Q: What does PET-OMAD-S (machine-learned potential) give for PdAuCuSn2 (space group P3m1) (remark: without LO-TO splitting)?
A: The highest Γ-point phonon frequency is 214 cm^-1.

Task: estimate the DFT (LDA) result for InAlO3 (space group R3c).
Answer: CBM effective mass 0.31 m₀

Task: estimate the DFT-r2SCAN result for a neutral Ti vacancy in FeB-type TiSi (in the silicon-rich limit, using a cell of 32 atoms).
Answer: E_f 1.84 eV

Task: estimate the DFT-PBEsol result for a (111)-oriented film of LaIn3 (around 8 Å in thickness).
Answer: lattice parameter a 6.651 Å, ⟨d_NN⟩ 3.194 Å and vertical distance between the top and bottom atoms 5.389 Å